Q: What does transition-state theory on HSE06-D3(BJ)//r2SCAN+rVV10 with a CCSD(T) cluster correction give for the reaction O-SiH(OH)2* + H2O → O-Si(OH)3* + H2 (co-reactant's ligand exchange; following O-H* + SiH(NMe2)3 → O-SiH(NMe2)2* + HNMe2 and then O-SiH(NMe2)2* + H2O → O-SiH(NMe2)(OH)* + HNMe2 and then O-SiH(NMe2)(OH)* + H2O → O-SiH(OH)2* + HNMe2; the grafted Si is bonded to one O of the surface) on (101) face of α-cristobalite (SiO$_2$) bearing 4.9 single silanols (≡Si–OH) per square nanometre (1.63 nm² cell) (remark: r2SCAN+rVV10 missed its lab check on barriers; a higher saddle may lie on the way)?
A: The log10 of the rate of crossing the barrier in s⁻¹ (from the gas at 1 Torr, per free site, 100 °C) is -15.5, the log10 of the rate of crossing the barrier in s⁻¹ (from the gas at 1 Torr, per free site, 200 °C) is -11.8, the log10 of the rate of crossing the barrier in s⁻¹ (from the gas at 1 Torr, per free site, 300 °C) is -9.4, the log10 of the rate of crossing the barrier in s⁻¹ (from the gas at 1 Torr, per free site, 400 °C) is -7.7, the log10 of the rate constant of crossing the barrier in s⁻¹ (from the adsorbed state, 100 °C) is -13.7 and the log10 of the rate constant of crossing the barrier in s⁻¹ (from the adsorbed state, 200 °C) is -8.2.

Q: What does HISS give for interstitial O near the SiO$_2$/4H-SiC interfaces on both polar faces (model 3) (4.6 Å into the 4H-SiC from interface 1, the Si face, (0001), of 4H-SiC against SiO2, bonded to 1 C + 1 Si at charge 0, bonded to 3 Si at charge -2, Fermi level at the VBM of 4H-SiC, against O2 molecules) (remark: one site in one model; not checked against measurements)?
A: The formation energy (charge 0) is 0.65 eV, the formation energy (charge -1) is 4.59 eV and the formation energy (charge -2) is 7.02 eV.

Q: What does ωB97M-V//ωB97X-D3(BJ) give for the gas-phase ion-pair formation e⁻ + GaH(NMe2) → GaH⁻ + NMe2⁺ (rearranged) + e⁻ (remark: not checked against measurements)?
A: The thermochemical threshold energy at 0 K is 7.24 eV.

Task: estimate the r²SCAN result for elemental ruthenium (P6$_3$/mmc, no. 194) (in shear on (11-22) along [-1-123], other stresses relaxed) (remark: past the first instability in r2SCAN).
Answer: shortest Ru-Ru distance (among the unstrained crystal's neighbours, at the highest stress) 2.59 Å and longest Ru-Ru distance (among the unstrained crystal's neighbours, at the highest stress) 2.87 Å

Task: estimate the PBEsol ΔSCF on r2SCAN+rVV10 geometries result for a Cl atom (in BCl2; bonded to B; one of 2 alike) of reacted BCl3 (split into BCl2 (on O) and Cl (on Zn)) on fluorinated wurtzite-phase ZnO(10-10) carrying 11.9 F/nm² (coverage 0.75 per nm²) (remark: its lab check passed, but had no case like this; the surface is metastable, as it has a lower form; other products may be lower).
Answer: core-level Cl 2p3/2 binding energy (from the vacuum level of the adsorbate-free surface, calibrated to one measured line) 206.21 eV

Q: What does RPBE//r2SCAN+rVV10 give for the etch step CHF3(g) → CHF (on 4 Nb) + 2 F (each on 3 Nb) (CHF3 breaking its C-F bond) on clean Nb(110) surface (1.23 nm² cell) (remark: not checked against measurements)?
A: The adsorption energy before reaction (negative if bound) is 0.19 eV and the reaction energy (from the separated reactants to the product) is -3.79 eV.

Task: estimate the LAK on r2SCAN geometries result for an O atom (bonded to 3 Ga; 2.98 Å from the defect) at an O vacancy holding one H (charge -1; as H on metal; the missing O was bonded to 3 Ga; nearest metals Ga at 1.9 Å, Ga at 2.1 Å, Ga at 2.2 Å, Ga at 3.2 Å and Ga at 3.3 Å) in a-InGaO (In:Ga = 1:5) (remark: such values missed their lab check; a learned potential made the glass; metals trap two of the electrons, and in HSE06 such forms are almost never as stable as charge +1).
Answer: quadrupole coupling C_Q of ¹⁷O 4.03 MHz

Q: What does binary-encounter-Bethe (BEB) theory on G0W0 levels//ωB97X-D3(BJ) give for gaseous PbF3 (name: lead trifluoride) (remark: not checked against measurements; too low, as an outer core shell is left out)?
A: The total electron-impact ionization cross section at 12 eV is 0.00399 Å², the total electron-impact ionization cross section at 15 eV is 0.199 Å², the total electron-impact ionization cross section at 20 eV is 1.55 Å², the total electron-impact ionization cross section at 30 eV is 3.78 Å², the total electron-impact ionization cross section at 50 eV is 6.00 Å² and the total electron-impact ionization cross section at 70 eV is 6.85 Å².